LaCrO4 (space group I41/a) was studied in BEEF-vdW (remark: doubtful: it includes the strain energy of another functional's geometry), where its enthalpy of formation equals -2.68 eV/atom. Within WC, Ti2FeF9 (space group P-3m1) (remark: doubtful: it includes the strain energy of another functional's geometry) is found to have an enthalpy of formation of -3.01 eV/atom.